Calculated properties

An O atom (bonded to 1 In, 1 Ga and 1 Zn; 2.46 Å from the defect) at an O vacancy (charge +2; the missing O was bonded to 1 In, 1 Ga and 1 Zn; nearest metals Zn at 1.7 Å, In at 2.1 Å, Ga at 2.9 Å, Zn at 3.2 Å and Zn at 3.5 Å) in InGaZnO4 (amorphous, quench rate = 270 K/ps) was studied in r2SCAN (remark: such values missed their lab check; a learned potential made the glass; includes a lasting rearrangement of the glass), where its ¹⁷O quadrupolar coupling constant C_Q equals 5.58 MHz and its EFG tensor asymmetry equals 0.28. Within LAK on r2SCAN geometries, an O atom (bonded to 4 Zn; 3.99 Å from the defect) at an O vacancy holding two H (charge 0; as two H on metals; the missing O was bonded to 1 In and 3 Zn; nearest metals Zn at 2.1 Å, Zn at 2.1 Å, Zn at 2.3 Å, In at 2.3 Å and Zn at 3.2 Å) in a-In-Zn-O (cation ratio In:Zn = 1:3) (remark: such values missed their lab check; a learned potential made the glass) is found to have a ¹⁷O quadrupolar coupling constant C_Q of 3.60 MHz.